Calculated properties

formula; symmetry; case; method; remark; E_surf [J/m²]
ordered MgSe0.8Te0.2(100) slab; #119; 4.3 Å thick layer; PET-MAD-S 1.6 (machine-learned potential); -; 0.42
La3RhPt2Sn3(10-10) slab; #189; 6.6 Å thick layer; r2SCAN+SOC; doubtful: it includes the strain energy of another functional's geometry; 1.19